Computed values

Calculations on an O atom (in Cl2HO3Si; bonded to H and O; accepting an H bond from O, donating an H bond to O) of the adsorbed product of the step O-SiHCl2* + O3 → O-SiCl2(OOOH)* (earlier: SiHCl3 binds at O-H and loses Cl as HCl) on (101) surface of α-cristobalite SiO2 with a single-silanol density of 4.9 nm⁻² (coverage = 0.61/nm2) with r²SCAN ΔSCF on r²SCAN+rVV10 geometries (remark: not checked against measurements; the product may have lower forms) yield an initial-state part of the O 1s shift (relative to O bonded to O in gaseous O3) of -0.82 eV.
With r2SCAN, we obtain for the point defect Cr_Al in 2H-AlN (total magnetic moment 4 μB for q = -1 and 5 μB for q = -2) (remark: such values missed their lab check) a relaxation energy (charge -1, from the geometry of charge -2) of 0.74 eV, a Huang Rhys factor (charge -1, from the geometry of charge -2) of 15, an effective phonon energy (charge -1, along the -1/-2 configuration coordinate) of 42 meV, a relaxation energy (charge -2, from the geometry of charge -1) of 0.68 eV, a Huang Rhys factor (charge -2, from the geometry of charge -1) of 14 and an effective phonon energy (charge -2, along the -1/-2 configuration coordinate) of 39 meV.